First-principles data

crystal, space group, functional, electronic density of states near the Fermi level (within about 0.4 eV) [states/eV per atom]
WMo2ReSe8, "Pm, monoclinic", rev-vdW-DF2, 0.478